compound & case & functional & remark & result \\
\hline
gas-phase reaction SiCl3(CH2CH2CH3) + cyclo[OSiH2OSiH2OSiH2OSiH2] → SiCl2(CH2CH2CH3)(OSiH2OSiH2OSiH2OSiH2Cl) & second reactant: a molecular model of a siloxane ring of four Si; surface modeled: silica & ωB97M-V//ωB97X-D3(BJ) & not checked against measurements; part of the path wasn't followed, so the barrier may be higher & ΔH‡(298 K) relative to separated reactants on the singlet surface 99.4 kJ mol⁻¹ \\
gas-phase reaction Nb(NEt2)5 + H2O → Nb(NEt2)4(OH) + HNEt2 & - & PBE0-D3(BJ) & not checked against measurements; the barrier from the reactants' complex may be much higher & apparent enthalpy barrier of the single step at 298 K, relative to infinitely separated reactants 7.7 kJ mol⁻¹; single-step activation entropy from isolated reactants at T = 298 K, p = 1 bar -167 J/(mol K) \\
gas-phase reaction SiH3(OCH2CF3) → SiH2 + CF3CH2OH & - & ωB97M(2)//PBE0-D3(BJ) & not checked against measurements & one-step enthalpic barrier at 298 K 326.0 kJ mol⁻¹ \\
gas-phase reaction GeCl3(NMe2) → GeHCl3 + MeN=CH2 & - & r2SCAN-D4//PBE0-D3(BJ) & not checked against measurements & one-step enthalpic barrier at 298 K 287.1 kJ mol⁻¹ \\
vapor-phase conversion of TaF5 and SiCl3 into TaF4 and SiCl3F by an abstraction mechanism & - & r2SCAN-D4//ωB97X-D3(BJ) & the same calculation in ωB97M-V missed its lab check on activation energies; a lower saddle may exist; strong spin-orbit coupling is left out & H(TS) − H(separated reactants) at 298 K on the doublet (S = 1/2) surface 7.4 kJ mol⁻¹ \\
gas-phase reaction Si(OH)(OtBu)3 + NH3 → Si(NH2)(OH)(OtBu)2 + tBuOH & - & ωB97M(2)//PBE0-D3(BJ) & not checked against measurements; the barrier from the reactants' complex may be much higher & apparent enthalpy barrier of the single step at 298 K, relative to infinitely separated reactants 130.4 kJ mol⁻¹ \\
gas-phase reaction CrO2Cl2 + NH3 → CrO2Cl(NH2) + HCl & - & ωB97M-V//PBE0-D3(BJ) & not checked against measurements; the barrier from the reactants' complex may be much higher & apparent enthalpy barrier of the single step at 298 K, relative to infinitely separated reactants 76.3 kJ mol⁻¹; ΔG‡ (298 K, 1 bar), one step, relative to separated reactants 118 kJ mol⁻¹; ΔG‡ (500 K, 1 bar), one step, relative to separated reactants 147 kJ mol⁻¹; ΔG‡ (700 K, 1 bar), one step, relative to separated reactants 176 kJ mol⁻¹ \\
gas-phase reaction SiF4 + H2S → SiF3(SH) + HF & - & r2SCAN-D4//PBE0-D3(BJ) & not checked against measurements; the barrier from the reactants' complex may be much higher & apparent enthalpy barrier of the single step at 298 K, relative to infinitely separated reactants 148.0 kJ mol⁻¹ \\
gas-phase reaction Al(Me-amd)(C2H5)2 → AlH(Me-amd)(C2H5) + C2H4 & Me-amd: N,N'-dimethylacetamidinate & CCSD(T)//PBE0-D3(BJ) & the same calculation in ωB97M-V missed its lab check on main-group barriers & enthalpy barrier at 298 K for one step 204.6 kJ mol⁻¹ \\
the gas-phase reaction GaH2(NEt2) → GaH + HNEt2 & - & CCSD(T)//PBE0-D3(BJ) & not checked against measurements & one-step enthalpic barrier at 298 K 237.1 kJ mol⁻¹ \\
gas-phase reaction SiH3OCH3 → SiHOCH3 + H2 & - & PBE0-D3(BJ) & the same calculation in ωB97M-V missed its lab check on main-group barriers & enthalpy barrier at 298 K for one step 251.6 kJ mol⁻¹; activation entropy ΔS‡ at 298 K, 1 bar, one step 4 J/(mol K) \\
gas-phase reaction Ga(C2H5)3 + HCOOH → Ga(C2H5)2(HCOO) + C2H6 & - & PBE0-D3(BJ)//ωB97X-D3(BJ) & the same calculation in ωB97M-V missed its lab check on activation energies & ΔH‡(298 K) relative to separated reactants on the singlet surface -41.6 kJ mol⁻¹ \\
gas-phase reaction Hf(CH3O)(MeCp)2(CH3) + Si(NH2)4 → Hf(NHSi(NH2)3)(CH3O)(MeCp)(CH3) + MeCpH & second reactant: a molecular model of an amino group; surface modeled: silicon nitride; MeCpH: 1-methylcyclopentadiene & r2SCAN-D4//ωB97X-D3(BJ) & not checked against measurements; another of the model's groups binds in the highest saddle, which may lie too low & ΔH‡(298 K) relative to separated reactants on the singlet surface 67.7 kJ mol⁻¹ \\
gas-phase reaction PH2(NHMe) → PH + MeNH2 & - & ωB97M(2)//PBE0-D3(BJ) & not checked against measurements; the products need a change of spin & one-step enthalpic barrier at 298 K 233.1 kJ mol⁻¹ \\
gas-phase protolysis WH2Cp2 + HI → WH2CpI + CpH & - & PW6B95-D3(BJ)//ωB97X-D3(BJ) & the same calculation in ωB97M-V missed its lab check on activation energies; the saddle lies below the separated products & ΔH‡(298 K) relative to separated reactants on the singlet surface 78.9 kJ mol⁻¹ \\
protonolysis reaction TaF5 + (CH3)2NNH2 → Ta(CH3N(CH3)NH)F4 + HF in the gas phase & - & ωB97M-V//ωB97X-D3(BJ) & this method missed its lab check on activation energies; the saddle lies below the separated products & ΔH‡(298 K) relative to separated reactants on the singlet surface -2.6 kJ mol⁻¹ \\